First-principles data

BaCN2 (R-3c) by r²SCAN+rVV10 => elastic shear modulus 8 GPa, elastic modulus (E) 24 GPa
Fe9Hf2Th (R-3m, #166), (01-12) slab by r2SCAN => E_vac − EF 4.0 eV
MgDy2S4 (Cmc2_1, #36) by HSE06 (remark: 4f levels left out) => computed Eg^dir 2.63 eV
Ti2HfO6 (C2/m, #12) by r2SCAN => heat of formation -3.4 eV/atom
Sn4C (P2_1/m, #11) by r2SCAN => net magnetization 0.0 μB per atom
ZrInN (R-3m, #166) by r2SCAN => ρ_calc 6.47 g/cm3, E_compound − E_competing phases 176 meV/atom, E_coh per atom 5.42 eV/atom, density of states at the Fermi level 0.32 per eV per atom
Cu2SrBa3Se4 (P1, #1) by r2SCAN => V/N 30 Å3/atom
Ti2BaO4 (P2/c, #13) by r²SCAN+U => net magnetization 0.0 μB per atom